Computed values

Within GGA-PBE, a neutral H interstitial (H(i)) in NaLiNb2O6 (sodium lithium niobium oxide) [R3] (40 atoms per supercell, pure elements as reference) is found to have an energy of formation of 1.28 eV. Within PET-OMat-S (machine-learned potential), a neutral vacant S site (Va(S)) (next to 3 Mg and 3 Pb) in Pb2Mg2SSe3 [P1] (32 atoms per supercell, pure elements as reference) is found to have an energy of formation of 2.50 eV. A neutral vacant O site (Va(O)) (site 2 of 3) in Mg4MnO5 (magnesium manganese oxide) [R-3m] (40 atoms per supercell, pure elements as reference) was studied in GGA-PBE, where its energy of formation equals 5.23 eV. Within LDA, a neutral Ga vacancy in theta-CuGa2 [P4/mmm] (24-atom cell, Cu-rich) is found to have an energy of formation of 1.05 eV.